DFT results

Q: What does PET-MAD-S 1.6 (machine-learned potential) give for hexagonal Ag2Cu3In (P-62m, hexagonal)?
A: The lowest optical phonon frequency at Γ (imaginary shown as negative) is 69.27 cm^-1.

Q: What does HSE06 give for orthorhombic PtAu5 (Cmmm, orthorhombic) (-1.2% (100) biaxial strain)?
A: The average DOS within approximately ±0.2 eV of the Fermi level is 0.250 states/eV per atom, the E(ε) − E(0) is 0.882 meV/atom and the avg. in-plane stress (+ = tension) is -0.986 GPa.

Q: What does PBEsol give for tetragonal LaW2Si2C (P4/mmm, tetragonal)?
A: The average DOS within approximately ±0.2 eV of the Fermi level is 0.420 states/eV per atom, the Voigt–Reuss–Hill shear modulus is 121.2 GPa, the isotropic Young's modulus in the Voigt–Reuss–Hill (VRH) scheme is 300.5 GPa, the C11 is 448.3 GPa, the C12 is 86.18 GPa and the C13 is 90.30 GPa.

Q: What does r²SCAN give for W2Co3Al (Cmmm) (-3.6% biaxial strain in the (001) plane)?
A: The cell volume per atom is 12 Å³/atom.